With RPBE//rev-vdW-DF2, we obtain for Co(Me-amd)2 adsorbed on Si-terminated CoSi2(111) precovered with 6.1 I per nm² (1.49 nm² cell, Me-amd: N,N'-dimethylacetamidinate) (remark: the same calculation in rev-vdW-DF2 missed its lab check on clean surfaces; an adsorbed state may be short-lived; the search may have missed a lower arrangement of the layer; it binds differently on the clean surface) a change in adsorption energy from the clean surface (positive if weaker) of 1.95 eV.
With rev-vdW-DF2, we obtain for adsorbed NH3 on Me-amd-precovered (3.1 nm⁻²) Ru(0001) (1.59 nm² cell, Me-amd: N,N'-dimethylacetamidinate) (remark: this method missed its lab check on clean surfaces; the clean surface's cell may differ in width) a change in adsorption energy from the clean surface (positive if weaker) of 0.65 eV.
With r2SCAN+rVV10//rev-vdW-DF2, we obtain for CH3 adsorbed on Mo(321) precovered with 3.0 (CH3)3CN per nm² (1.67 nm² cell) (remark: the same calculation in rev-vdW-DF2 missed its lab check on clean surfaces; the layer has a lower arrangement that the search missed; the search may have missed a lower arrangement of the layer; the clean surface was searched harder than the layer; the clean surface's cell may differ in width) a change in adsorption energy from the clean surface (positive if weaker) of 0.12 eV.
Calculations on NH2NH adsorbed on the MeCp-precovered Rh(211) surface (1.7 MeCp/nm²) (lateral cell area: 1.78 nm²) with RPBE//rev-vdW-DF2 (remark: the same calculation in rev-vdW-DF2 missed its lab check on clean surfaces; the layer has a lower arrangement that the search missed; the clean surface was searched harder than the layer; the clean surface's cell may differ in width) yield a change in adsorption energy from the clean surface (positive if weaker) of 0.05 eV.
Calculations on CH2 on the (111) surface of iridium precovered with 2.9 CH2CHCH2 species per nm² (lateral cell area: 1.03 nm²) with RPBE//rev-vdW-DF2 (remark: the same calculation in rev-vdW-DF2 missed its lab check on clean surfaces; an adsorbed state may be short-lived) yield a change in adsorption energy from the clean surface (positive if weaker) of 0.25 eV.
With optB88-vdW//rev-vdW-DF2, we obtain for AlH(CH3)(ads) on Al3Sc(111) (Al/Sc-terminated, precovered with Cp at 3.0 × 10¹⁴ cm⁻²) (lateral cell area: 2.03 nm²) (remark: the same calculation in rev-vdW-DF2 missed its lab check on clean surfaces; the surface itself rearranges; an adsorbed state may be short-lived; may include a further rebuilding of the surface; the clean surface's cell may differ in width) a change in adsorption energy from the clean surface (positive if weaker) of 0.08 eV.
With r2SCAN+rVV10//rev-vdW-DF2, we obtain for MoI4 on the Si-terminated tetragonal MoSi2(112) surface at an initial I coverage of 5.6 atoms/nm² (lateral cell area: 1.24 nm²) (remark: the same calculation in rev-vdW-DF2 missed its lab check on clean surfaces; the surface itself rearranges; an adsorbed state may be short-lived; it may split as it lands; the search may have missed a lower arrangement of the layer; it binds differently on the clean surface) a change in adsorption energy from the clean surface (positive if weaker) of 2.90 eV.
Calculations on SiH3 adsorbate on the Ni/Si-terminated NiSi(111) surface carrying 1.9 C2H5C5H4 per nm² (lateral cell area: 1.54 nm²) with r2SCAN+rVV10//rev-vdW-DF2 (remark: the same calculation in rev-vdW-DF2 missed its lab check on clean surfaces; the clean surface's cell may differ in width) yield a change in adsorption energy from the clean surface (positive if weaker) of 0.02 eV.
With rev-vdW-DF2, we obtain for SiH3SiH2SiH2 adsorbed on Si-terminated Mo3Si(110) precovered with 8.9 Si per nm² (1.35 nm² cell) (remark: this method missed its lab check on clean surfaces; an adsorbate has partly split) a change in adsorption energy from the clean surface (positive if weaker) of 1.02 eV.
With optB88-vdW//rev-vdW-DF2, we obtain for Al(C2H5)3* on Al/Ir-terminated IrAl(110) precovered with 2.9 CH2CHCH2/nm² (lateral cell area: 1.02 nm²) (remark: the same calculation in rev-vdW-DF2 missed its lab check on clean surfaces; an adsorbed state may be short-lived; it may split as it lands; a bond is so stretched that an adsorbate may be little more than its pieces) a change in adsorption energy from the clean surface (positive if weaker) of 0.91 eV.